Computed values

According to DFT-PBEsol, Au substituting for Cu in CaCu3Ir4O12 in Im-3 (1 in 6) has a density of electronic states g(E) within roughly 0.4 eV on either side of the Fermi level of 0.629 states/eV per atom.